Sc-doped polar orthorhombic (Pca2_1) ZrO₂ with Sc on 6.25% of cation sites, compensating vacancies on 1.56% and uncompensated vacancies on 3.12% of the O sites, fully relaxed, one Zr₃₀Sc₂O₆₁ SQS, uniform shift-across (SA) switching path through Pbcm, O passing through the cation planes by r2SCAN+rVV10 -> mean travel of the anions relative to the cations 0.728 Å, effective charge of an anion over its travel -2.01 e
unsupported (1̄11) nanosheet comprising 6 cationic layers of m-HfO₂ (P21/c), with 2 H2O taken up on each face, doped with 1 La for Hf and 1 interstitial H per 44 Å² cell, dopants in the second cation layer by PBEsol on r2SCAN+rVV10 geometries (remark: the same calculation in r2SCAN+rVV10 missed its lab check) -> segregation energy from the film's middle (negative if favorable) -0.102 eV per La
a bilayer of PtSSe (S-Pt-Se from the bottom) midway between AbC AbC and AbC BcA stacking, sites lettered from the bottom, anions in capitals by LDA (remark: not checked against measurements) -> energy relative to AbC AbC stacking 101.33 meV per unit cell, interlayer spacing between the facing atomic planes 2.854 Å, electrostatic potential step (vacuum above minus below) 1116.8 mV
VN (P6̄m2, no. 187), nickel diffusing by the vacancy mechanism, V-site substitutional–vacancy pair, vacancy also on the V site by RPBE on r2SCAN geometries (remark: the same calculation in r2SCAN missed its lab check) -> activation energy of diffusion at a fixed vacancy concentration 1.76 eV
gas-phase reaction of the rhodium amidinate complex Rh(Me-amd)(CO)₂ with atomic chlorine to form Rh(CH₃NC(CH₂)NCH₃)(CO)₂ and HCl, Me-amd: N,N'-dimethylacetamidinate by r2SCAN-D4//ωB97X-D3(BJ) (remark: the same calculation in ωB97M-V missed its lab check on activation energies; the saddle lies below the separated products) -> activation enthalpy at 298 K (from separated reactants, doublet path) -65.6 kJ/mol
α-cristobalite SiO₂ (101) with silanol number αOH = 4.9 nm⁻² (single silanols), N atom (in a molecule with no bond to the surface; bonded to 2 H and Si; accepting an H bond from O, donating an H bond to O) of intact adsorbed SiMe3(NH2), adsorbed at an areal density of 0.61/nm² by HSE06 ΔSCF on r2SCAN+rVV10 geometries (remark: not checked against measurements) -> core-level N 1s binding-energy shift (relative to N bonded to 2 H and Si in gaseous SiMe3(NH2)) 0.26 eV
PtAl₂ (Fm3̄m, no. 225), C1 (fluorite) structure, fully relaxed tensile deformation in the [211] direction by r2SCAN (remark: this method missed its lab check; in r2SCAN an instability sets in before the peak) -> ideal tensile strength (first peak of the true stress) 7.94 GPa, ratio of the ideal strength to the Young's modulus 0.064
gas-phase protolysis TiH2CpCl + H2 → TiH3Cp + HCl by ωB97X-D3(BJ) -> Ti-Cl distance (reacting bond in the first reactant) 2.20 Å, Ti-Cl Mayer bond order (reacting bond in the first reactant) 1.08, Hirshfeld charge on the Ti in the first reactant 0.34 e, H-H distance (reacting bond in the second reactant) 0.76 Å, H-H Mayer bond order (reacting bond in the second reactant) 1.00